Calculated properties

According to HSE06@PBE, a 2D sheet of WSe2 has a CBM depth below vacuum of 3.1 eV. At the PBE+D3(BJ) level, a 2D sheet of Bi2SSe2 shows a unit cell dimension a of 4.072 Å, an average nearest-neighbour interatomic distance of 2.873 Å and a thickness t measured between outermost atomic centres of 6.860 Å. At the PBE level, IrAgCo6 in P-6m2 (1 + 1 superlattice) shows a density ρ of 11.12 g/cm^3, an average nearest-neighbour interatomic distance of 2.506 Å, a unit cell dimension a of 5.207 Å, a lattice constant c of 4.159 Å, an average distance d_avg from Ir to the 12 nearest atoms of 2.602 Å and an average distance d_avg from Ag to the 12 nearest atoms of 2.613 Å. According to PBEsol, SnHfGeSiO8 in I-4 (1 + 1 superlattice) has a density ρ of 7.264 g/cm^3, an average nearest-neighbour interatomic distance of 1.786 Å, a unit cell dimension a of 4.760 Å, a lattice constant c of 10.61 Å, an average distance d_avg from Sn to the 4 nearest atoms of 2.073 Å and an average distance d_avg from Hf to the 4 nearest atoms of 2.117 Å. At the AM05 level, NbTiSiGe in Pmm2 shows a cell volume per atom of 16 Å³ per atom. At the r²SCAN level, a 2D sheet of FeI2 (two layers, parallel, I over I) shows a DOS near E_F (about ±0.2 eV) of 0.890 states/eV per atom, a spin polarization near E_F of -100 % and a maximum site-projected spin moment of 3.504 μB. At the LDA level, SiGe in Pmma (4 + 4 superlattice) shows a cell volume per atom of 21 Å³ per atom. According to r²SCAN, WNbSe2S2 in P-6m2 (4 + 4 superlattice) has a DOS near E_F (about ±0.4 eV) of 0.372 states/eV per atom. According to r2SCAN+D3(BJ), a sheet of Ge2P2Te (two layers, parallel, P over Ge) has an E_vac − E_F of 5.1 eV. According to HSE06, a 2D sheet of SnS2 (two layers, parallel, S over Sn) has an ionization potential of 7.3 eV. At the MACE-MPA-0 (machine-learned potential) level, SnNi2Ag in Pmm2 shows a cell volume per atom of 15 Å³ per atom. At the r²SCAN level, ordered PdGe0.5Si0.5 in Pmn21 shows a DOS near E_F (about ±0.4 eV) of 0.265 states/eV per atom. According to BLYP, θ-TaN in P-6m2 has a computed band-gap energy of 0.0 eV. In experiments on TaN (ε, hexagonal B35), the band gap is 0 eV (a metal, no gap). At the rev-vdW-DF2 level, a sheet of GeBi2Te4 (two layers, turned 180°, Te over a deeper Te) (remark: doubtful) shows an ionization potential of 5.0 eV. According to HSE06@PBE, a 2D sheet of WSeTe (remark: doubtful) has a CBM depth below vacuum of 3.5 eV. According to LDA, MoTiSSe2Te in Pm (2 + 2 superlattice) (remark: doubtful: it includes the strain energy of another functional's geometry) has a formation energy per atom of -0.8 eV per atom. According to WC, Pb2Sn2S2SeTe in Pm (2 + 2 superlattice) (remark: doubtful: the gap is so narrow that the bands may be inverted) has an effective mass of electrons of 0.42 m_0. According to LDA+U, a 2D sheet of CoO2 (two layers, turned 180°, O over Co) has an ionization potential of 8.4 eV. According to LDA, a 2D sheet of ordered GaSe0.5S0.5 (two layers, parallel, S over Ga) (remark: doubtful) has a CBM depth below vacuum of 3.9 eV. According to PBE, IrAlMo6 in P-4m2 (2 + 2 superlattice) has a DOS near E_F (about ±0.4 eV) of 0.847 states/eV per atom. At the AM05 level, VAlO4 in P63mc (remark: doubtful: it includes the strain energy of another functional's geometry) shows a formation energy per atom of -2.6 eV per atom. According to r2SCAN+D4, a 2D sheet of ordered InSe0.5S0.5 (two layers, turned 180°, Se over S) has a computed band-gap energy of 1.8 eV. At the GFN1-xTB (tight binding) level, MoWSe2S2 in P3m1 (4 + 4 superlattice) (remark: doubtful: it relaxed to a cell whose proportions differ from the given one's by over 8%) shows a cell volume per atom of 18 Å³ per atom. At the PBE level, SnCu4Mg2Si in P-6m2 (1 + 1 superlattice) shows a formation energy per atom of 0.0 eV per atom. At the PBE level, Pt2Ru2GeSi3 in Pm shows an average distance d_avg from Pt to the 6 nearest atoms of 2.562 Å. At the PET-OMat-S (machine-learned potential) level, CoFe2Ni in P-6m2 shows a bulk elastic modulus of 131 GPa. According to r²SCAN, HfCoNi in Imma (1 + 1 superlattice) (remark: doubtful: it includes the strain energy of another functional's geometry) has a formation energy per atom of -0.4 eV per atom. At the PBE level, Li3PSe2S2 in P-42m (2 + 2 superlattice) shows a density ρ of 2.632 g/cm^3, an average nearest-neighbour interatomic distance of 2.277 Å, a unit cell dimension a of 5.768 Å, a lattice constant c of 10.39 Å, an average distance d_avg from Se to the 4 nearest atoms of 2.474 Å and an average distance d_avg from S to the 4 nearest atoms of 2.386 Å. At the PBE+D3(BJ) level, GeSSe in P3m1 shows a formation energy per atom of -0.2 eV per atom. At the r²SCAN level, a 2D sheet of MoSSe (two layers, parallel, Se over Mo) (remark: doubtful) shows an ionization potential of 6.0 eV. According to PET-OMAD-S+D3(BJ) (machine-learned potential), ZnCd3S2Se2 in Pm has a cell volume per atom of 24 Å³ per atom. According to r²SCAN, WSiC2 in P63mc has a DOS near E_F (about ±0.4 eV) of 0.362 states/eV per atom.